Calculated properties

According to strained cells' levels (r2SCAN, without spin-orbit coupling), Bi₂SnTe₄ in R3̄m, No. 166 (temperature: 600, bands: hse06, carriers: holes, doping: 19) has a holes' deformation potential of 6.5 eV. According to strained cells' levels (r2SCAN, without spin-orbit coupling), HgZn₂Sb₃ in P2₁/c, No. 14 has a holes' deformation potential of 1.9 eV. At the strained cells' levels (r2SCAN, without spin-orbit coupling) level, Mg2HgTe3 in I-4m2 (temperature: 900, bands: hse06, carriers: holes, doping: 19) shows a holes' deformation potential of 2.0 eV. At the strained cells' levels (r2SCAN, without spin-orbit coupling) level, CuHgCdInTe₄ in I4̄, No. 82 (temperature: 600, bands: hse06, carriers: holes, doping: 19) shows a holes' deformation potential of 2.3 eV. At the strained cells' levels (r2SCAN, without spin-orbit coupling) level, Bi₃SbS₆ in R3̄m, No. 166 (temperature: 900, bands: hse06, carriers: holes, doping: 19) shows a holes' deformation potential of 2.4 eV. According to strained cells' levels (r2SCAN, without spin-orbit coupling), CdZnTe₂ in R3m, No. 160 (temperature: 600, bands: hse06, carriers: holes, doping: 19) has a holes' deformation potential of 2.2 eV. According to strained cells' levels (r2SCAN, without spin-orbit coupling), Cu₂HgTiSe₄ in P4̄2m, No. 111 (temperature: 600, bands: hse06, carriers: holes, doping: 19) has a holes' deformation potential of 1.0 eV. At the strained cells' levels (r2SCAN, without spin-orbit coupling) level, BaCu2SiTe4 in Cc (temperature: 600, bands: hse06, carriers: holes, doping: 19) shows a holes' deformation potential of 1.4 eV.